Calculations on Mo_2 cluster on β-Si₃N₄(10-10) with 4.5 NH₂ and 4.5 NH groups per nm² (lowest form found, unreacted with the surface) with r²SCAN+rVV10 (remark: this method missed its lab check; may include a change of the surface itself) yield a formation energy per atom with respect to bulk metal of 3.83 eV and a per-atom atomisation energy of the adsorbed cluster into gas-phase atoms, leaving the clean slab of 2.16 eV.
Calculations on Co_4 cluster on α-cristobalite SiO₂(101) functionalized with F at 4.9 per nm² (lowest form found, unreacted with the surface) with r²SCAN+rVV10 (remark: this method missed its lab check; rests on an intact structure that is metastable against reacting with the surface; the reference is hcp Co, though this method puts fcc lower) yield a formation energy per atom with respect to bulk metal of 2.75 eV.